{"formula": "amorphous In-Ga-Zn oxide (In:Ga:Zn = 3:1:1)", "case": "In atom (bonded to 6 O; 2.83 Å from the defect) at interstitial H (charge +1; as a hydroxyl; nearest metals In at 2.4 Å, In at 2.8 Å, Zn at 2.8 Å, In at 2.8 Å and In at 2.9 Å)", "xc": "r2SCAN", "remark": "such values missed their lab check, which had only other elements; a learned potential made the glass", "¹¹⁵In C_Q [MHz]": 172, "asymmetry parameter η of the electric field gradient tensor": 0.69}
{"formula": "amorphous InGaZnO4", "case": "O atom (bonded to 2 In, 1 Ga and 1 Zn; 3.08 Å from the defect) at an O vacancy (charge 0; the missing O was bonded to 1 In, 1 Ga and 2 Zn; nearest metals In at 1.7 Å, Zn at 1.9 Å, Zn at 2.1 Å, Ga at 2.6 Å and In at 3.3 Å)", "xc": "r2SCAN", "remark": "such values missed their lab check; a learned potential made the glass; the sign means little, as η is near 1", "¹⁷O quadrupolar coupling constant C_Q [MHz]": -2.11, "asymmetry parameter η of the electric field gradient tensor": 0.93}
{"formula": "a-In-Ga-Zn-O (In:Ga:Zn = 2:3:1) containing an O_i defect", "case": "peroxide site, bond lengths at q = 0: O(1)–Ga 1.94 Å, O(1)–In 2.12 Å, O(2)–Ga 2.00 Å, O(2)–In 2.61 Å", "xc": "HSE06", "remark": "a learned potential made the glass; not checked against measurements, and a related check on crystals missed; a single hole may be bound too weakly; one site in one model; includes a lasting rearrangement of the glass", "effective Hubbard correlation energy U of the defect [eV]": -0.71}
{"formula": "CH2CH on Si-terminated C54-TiSi2(111)", "xc": "r2SCAN+rVV10//rev-vdW-DF2", "remark": "the same calculation in rev-vdW-DF2 missed its lab check", "E_form using CH4 gas and H2 gas as references [eV]": 1.95}